Calculated properties

When the reaction Al(dmap)(CH3)2* → Al(dmap)(CH3)* + CH3* on Al/Cu-terminated θ-CuAl2(101) (dmap: 1-dimethylamino-2-propoxide) is calculated with r2SCAN+rVV10//rev-vdW-DF2 (remark: this method puts whole depositions too far uphill), the energy of reaction with all species adsorbed separately is -0.61 eV.